crystal, symmetry, system, functional, remark, result
FeCuBr2I2, No. 1, under biaxial strain of -1% in the (001) plane, HSE03, -, directional harmonic mean hole mass ⟨1/m_h*⟩⁻¹ 2.169 m₀; maximum local spin moment 3.917 Bohr magnetons
SnMg2S4, No. 36, -, MVS, doubtful, directional harmonic mean hole mass ⟨1/m_h*⟩⁻¹ 0.879 m₀
ZnMgO2, No. 156, -, DFT (r2SCAN), doubtful, directional harmonic mean hole mass ⟨1/m_h*⟩⁻¹ 0.860 m₀
MgNa2C2O6, No. 148, -, rSCAN, doubtful, directional harmonic mean hole mass ⟨1/m_h*⟩⁻¹ 6.428 m₀
Ir2I5Br, No. 8, -, rVV10, doubtful, directional harmonic mean hole mass ⟨1/m_h*⟩⁻¹ 1.891 m₀
Cu2BiLaO4, No. 164, -, WC, -, directional harmonic mean hole mass ⟨1/m_h*⟩⁻¹ 2.109 m₀; Voigt–Reuss–Hill shear modulus 22.57 GPa; Hill-averaged Young's modulus 63.35 GPa; C11 152.0 GPa; C12 72.15 GPa
C3H12AlN, No. 160, lattice parameters set to C3H12GaN values, rVV10, doubtful, directional harmonic mean hole mass ⟨1/m_h*⟩⁻¹ 3.089 m₀
Pb3CaGe2O8, No. 5, uniaxially strained by +0.5% along [010], DFT (r2SCAN), doubtful, directional harmonic mean hole mass ⟨1/m_h*⟩⁻¹ 1.853 m₀